DFT results

We ran Stillinger-Weber (force field) on Cd3HgSTe3 [Pmm2] and found that its Hill-averaged shear modulus GH is 20.58 GPa and its Young's modulus E in the Hill approximation is 53.96 GPa.

We ran MACE-MPA-0 (machine-learned potential) on Mn₃Co₆Ga₂Si [I4/mmm] and found that its Hill-averaged shear modulus GH is 95.70 GPa, its Young's modulus E in the Hill approximation is 243.9 GPa, its elastic stiffness c11 is 343.3 GPa, its elastic stiffness c12 is 51.56 GPa, its elastic stiffness c13 is 148.9 GPa and its elastic stiffness c33 is 234.0 GPa.